Calculated properties

Cd₂MgTe₈Zn₅ in No. 8 by optB88-vdW => average electron effective mass 0.08 mₑ
Cl₆Cs₂IrNa in No. 164, selenium dopant on a chlorine site (Se(Cl)), 1 in every 18 substituted by HSE06 => cell parameter a 7.405 Å, c lattice constant 6.732 Å, d_avg (doped site to nearest atom) 2.375 Å, change in cell volume per atom 1.030 %
AsBa₂MgSb in No. 36 by HISS+SOC => average electron effective mass 0.37 mₑ
Mo₃O₈Zn₂ in No. 186 by r²SCAN+rVV10 (remark: doubtful: this method may have relaxed the cell to another structure than the given one) => ΔEf -1.98 eV atom⁻¹
BiGaHf₂Pt₂ in No. 122 by r²SCAN => ΔEf -0.92 eV atom⁻¹
As₂La₆S₃Se in No. 12, neutral sulfur-on-arsenic antisite (S(As)), 36-atom supercell, elemental reference states by r²SCAN => defect formation enthalpy ΔHf -1.03 eV
AlGa₂InP₃Sb in No. 6 by PBEsol => volume per atom 23.5 Å^3/atom
Ni5Cu in P4/mmm, (101) surface, 4.8 Å film by PBEsol+SOC => DOS within ~0.2 eV of EF 1.748 states/eV per atom, maximum local spin moment 0.739 μB, maximum absolute m_orb over all atomic sites 0.101 μB
Ti3GaAl2 in C2/m by PBEsol => volume per atom 15.5 Å^3/atom
AuGa₂RhSr in No. 67, palladium dopant on a rhodium site (Pd(Rh)), 1 in every 6 substituted by N12 => DOS within ~0.4 eV of EF 0.425 states/eV per atom
Au3TaSe4 in P-43m by r²SCAN => ΔEf -0.36 eV atom⁻¹
Bi₂La₃Te in No. 71, neutral interstitial tellurium (Teᵢ), 30-atom supercell, elemental reference states by HSE06 (remark: doubtful: it includes the strain energy of another functional's geometry) => defect formation enthalpy ΔHf 1.31 eV